Calculated properties

Crystal; Symmetry; Theory; Remark; Result
BaCuGaSi2; I-4m2, No. 119; PET-OMat-S (machine-learned potential); -; "Hill-averaged shear modulus GH 35.13 GPa; Young's modulus (Voigt–Reuss–Hill average) 89.87 GPa; C11 101.3 GPa; C12 50.27 GPa; C13 48.96 GPa; C33 111.9 GPa"
HgCd2SSe2; P3m1, No. 156; GGA-PBEsol; -; "Hill-averaged shear modulus GH 15.40 GPa; Young's modulus (Voigt–Reuss–Hill average) 42.22 GPa; C11 80.01 GPa; C12 44.01 GPa; C13 38.96 GPa; C33 85.24 GPa"
GaAlB2Sb4; Cm, No. 8; GGA-PBEsol; -; "Hill-averaged shear modulus GH 44.96 GPa; Young's modulus (Voigt–Reuss–Hill average) 111.6 GPa; Poisson's ratio (Voigt–Reuss–Hill average) 0.241; empirical-model Hv 6.788 GPa; longitudinal sound velocity vl (polycrystalline) 4.895 km s⁻¹; isotropic aggregate VS 2.858 km s⁻¹"
Sn2Si8GeC; Cm, No. 8; HSE; -; "Hill-averaged shear modulus GH 63.37 GPa; Young's modulus (Voigt–Reuss–Hill average) 154.7 GPa; highest phonon frequency at q = 0 for the cell used in the calculation 690.3 cm⁻¹; mixing enthalpy with respect to P3m1 SnSi4C and P3m1 SnSi4Ge 16.06 meV/atom; Poisson's ratio (Voigt–Reuss–Hill average) 0.221; empirical-model Hv 9.568 GPa"
CsAcSeTe; R3m, No. 160; PET-OMat-S (machine-learned potential); -; "Hill-averaged shear modulus GH 13.92 GPa; Young's modulus (Voigt–Reuss–Hill average) 35.09 GPa; C11 46.56 GPa; C12 14.36 GPa; C13 14.90 GPa; C33 39.02 GPa"
Cs2NiPdCoS4; C2/m, No. 12; GGA-PBEsol; -; "Hill-averaged shear modulus GH 8.57 GPa; Young's modulus (Voigt–Reuss–Hill average) 22.99 GPa; highest phonon frequency at q = 0 for the cell used in the calculation 375.6 cm⁻¹; largest on-site spin moment 0.901 μB; mixing enthalpy with respect to Fmmm Cs2Pd2CoS4 and Fmmm Cs2Ni2CoS4 0.174 meV/atom; Poisson's ratio (Voigt–Reuss–Hill average) 0.342"
SrN3Cl; P21/m; N12; -; "Hill-averaged shear modulus GH 22.74 GPa; Young's modulus (Voigt–Reuss–Hill average) 57.86 GPa; highest phonon frequency at q = 0 for the cell used in the calculation 2331 cm⁻¹; Poisson's ratio (Voigt–Reuss–Hill average) 0.273; longitudinal sound velocity vl (polycrystalline) 4.716 km s⁻¹; isotropic aggregate VS 2.637 km s⁻¹"
W2GaP; P4mm; PET-OMAD-S (machine-learned potential); -; "Hill-averaged shear modulus GH 119.7 GPa; Young's modulus (Voigt–Reuss–Hill average) 298.4 GPa; C11 322.4 GPa; C12 166.4 GPa; C13 146.8 GPa; C33 231.9 GPa"
Ba3Sr2CaF6; C2/m, No. 12; SevenNet-l3i5 (machine-learned potential); doubtful: it relaxed to a cell whose proportions differ from the given one's by over 8%; "Hill-averaged shear modulus GH 9.92 GPa; Young's modulus (Voigt–Reuss–Hill average) 27.66 GPa; highest phonon frequency at q = 0 for the cell used in the calculation 223.3 cm⁻¹; Poisson's ratio (Voigt–Reuss–Hill average) 0.394; longitudinal sound velocity vl (polycrystalline) 4.019 km s⁻¹; isotropic aggregate VS 1.682 km s⁻¹"
Au2ZnSiSe2S2; C2, No. 5; r²SCAN; -; "Hill-averaged shear modulus GH 16.70 GPa; Young's modulus (Voigt–Reuss–Hill average) 44.21 GPa; Poisson's ratio (Voigt–Reuss–Hill average) 0.323; longitudinal sound velocity vl (polycrystalline) 3.151 km s⁻¹; isotropic aggregate VS 1.610 km s⁻¹; Debye temperature ΘD from the average sound velocity 189.2 K"
Pt2Ni2CuRu3; Fmmm, No. 69; PET-OMat-S (machine-learned potential); -; "Hill-averaged shear modulus GH 105.4 GPa; Young's modulus (Voigt–Reuss–Hill average) 274.7 GPa; highest phonon frequency at q = 0 for the cell used in the calculation 253.3 cm⁻¹; mixing enthalpy with respect to P4/mmm PtNiCu2 and P4/mmm PtNiRu2 43.85 meV/atom; Poisson's ratio (Voigt–Reuss–Hill average) 0.303; longitudinal sound velocity vl (polycrystalline) 5.243 km s⁻¹"
Zr2Co2NiPd; C2/m, No. 12; EAM (force field); -; "Hill-averaged shear modulus GH 55.01 GPa; Young's modulus (Voigt–Reuss–Hill average) 148.6 GPa; Poisson's ratio (Voigt–Reuss–Hill average) 0.351; longitudinal sound velocity vl (polycrystalline) 5.283 km s⁻¹; isotropic aggregate VS 2.534 km s⁻¹; Debye temperature ΘD from the average sound velocity 343.7 K"
SrCdAsI; R-3m, No. 166; PET-OMat-S+D3(BJ) (machine-learned potential); -; "Hill-averaged shear modulus GH 13.50 GPa; Young's modulus (Voigt–Reuss–Hill average) 34.19 GPa; C11 57.26 GPa; C12 18.22 GPa; C13 11.86 GPa; C33 31.84 GPa"
LaAuGa2; R-3m; PET-MAD-S 1.6 (machine-learned potential); -; "Hill-averaged shear modulus GH 37.57 GPa; Young's modulus (Voigt–Reuss–Hill average) 97.12 GPa; C11 155.9 GPa; C12 64.64 GPa; C13 44.05 GPa; C33 104.8 GPa"
RbIrSe2; R-3m, No. 166; PET-OMAD-S (machine-learned potential); -; "Hill-averaged shear modulus GH 32.75 GPa; Young's modulus (Voigt–Reuss–Hill average) 84.34 GPa; C11 134.9 GPa; C12 42.29 GPa; C13 43.83 GPa; C33 82.01 GPa"
Al5P3Sb2; Imm2, No. 44; GGA-PBEsol; -; "Hill-averaged shear modulus GH 37.74 GPa; Young's modulus (Voigt–Reuss–Hill average) 96.04 GPa; Poisson's ratio (Voigt–Reuss–Hill average) 0.273; empirical-model Hv 5.698 GPa; longitudinal sound velocity vl (polycrystalline) 6.025 km s⁻¹"
RbPtO6Br; P312, No. 149; SevenNet-0 (machine-learned potential); -; "Hill-averaged shear modulus GH 21.93 GPa; Young's modulus (Voigt–Reuss–Hill average) 57.75 GPa; C11 123.1 GPa; C12 63.24 GPa; C13 21.96 GPa; C33 60.74 GPa"
RuRh2Pt; I-4m2, No. 119; SevenNet-l3i5 (machine-learned potential); -; "Hill-averaged shear modulus GH 92.99 GPa; Young's modulus (Voigt–Reuss–Hill average) 251.6 GPa; C11 360.3 GPa; C12 245.2 GPa; C13 247.3 GPa; C33 364.7 GPa"
Rb2CdZnAs2; P-6m2, No. 187; GGA-PBEsol; -; "Hill-averaged shear modulus GH 18.50 GPa; Young's modulus (Voigt–Reuss–Hill average) 46.10 GPa; C11 81.48 GPa; C12 34.61 GPa; C13 8.92 GPa; C33 36.52 GPa"
SrZn3Ga; I4mm; PET-OMat-S (machine-learned potential); -; "Hill-averaged shear modulus GH 19.24 GPa; Young's modulus (Voigt–Reuss–Hill average) 50.62 GPa; C11 78.57 GPa; C12 13.67 GPa; C13 42.19 GPa; C33 59.96 GPa"
HfZrN2O; I4mm; GGA-PBEsol; -; "Hill-averaged shear modulus GH 40.79 GPa; Young's modulus (Voigt–Reuss–Hill average) 112.8 GPa; C11 197.4 GPa; C12 136.1 GPa; C13 129.4 GPa"
BaNi2Pb2O7; I4/mmm, No. 139; SevenNet-0 (machine-learned potential); not the ground state; "Hill-averaged shear modulus GH 51.62 GPa; Young's modulus (Voigt–Reuss–Hill average) 136.5 GPa; C11 216.8 GPa; C12 80.79 GPa; C13 85.89 GPa; C33 209.4 GPa"
MoRh2; Immm, No. 71; MACE-MPA-0 (machine-learned potential); -; "Hill-averaged shear modulus GH 126.2 GPa; Young's modulus (Voigt–Reuss–Hill average) 325.6 GPa; Poisson's ratio (Voigt–Reuss–Hill average) 0.290; longitudinal sound velocity vl (polycrystalline) 6.113 km s⁻¹; isotropic aggregate VS 3.324 km s⁻¹; Debye temperature ΘD from the average sound velocity 451.4 K"
LiCa2AgCl6; R3, No. 146; GGA-PBEsol; -; "Hill-averaged shear modulus GH 10.03 GPa; Young's modulus (Voigt–Reuss–Hill average) 27.39 GPa; C11 47.21 GPa; C12 28.02 GPa; C13 27.26 GPa"